{"formula": "Ca3Ag2Al7", "sg": "R-3m", "xc": "Meep, on r2SCAN", "contrast of the mask's dense lines [%]": 93.6, "mask's difference in best focus between two pitches [nm]": 17.5}
{"formula": "NiRhSn4", "sg": "P4/mmm", "xc": "Meep, on r2SCAN", "contrast of the mask's dense lines [%]": 92.9, "mask's difference in best focus between two pitches [nm]": 11.9}
{"formula": "W3Fe3N", "sg": "Fd-3m", "xc": "Meep, on r2SCAN", "contrast of the mask's dense lines [%]": 92.8, "mask's difference in best focus between two pitches [nm]": 7.9}
{"formula": "TaIr5", "sg": "P4/mmm", "xc": "Meep, on r2SCAN+rVV10", "contrast of the mask's dense lines [%]": 91.4, "mask's difference in best focus between two pitches [nm]": 12.1}
{"formula": "BaPd2As2", "sg": "P4/mmm", "xc": "Meep, on r2SCAN+rVV10", "contrast of the mask's dense lines [%]": 97.6, "mask's difference in best focus between two pitches [nm]": 6.2}
{"formula": "YFe5Si3", "sg": "P4/mmm", "xc": "Meep, on r2SCAN", "contrast of the mask's dense lines [%]": 96.8, "mask's difference in best focus between two pitches [nm]": 5.4}
{"formula": "Zr4InSn7", "sg": "I-4m2", "xc": "Meep, on r2SCAN", "contrast of the mask's dense lines [%]": 91.1, "mask's difference in best focus between two pitches [nm]": 13.4}
{"formula": "VNiSi", "sg": "Pnma", "xc": "Meep, on r2SCAN", "contrast of the mask's dense lines [%]": 96.4, "mask's difference in best focus between two pitches [nm]": 6.1}
{"formula": "NdCoAl4", "sg": "Pmma", "xc": "Meep, on r2SCAN", "contrast of the mask's dense lines [%]": 91.7, "mask's difference in best focus between two pitches [nm]": 12.6}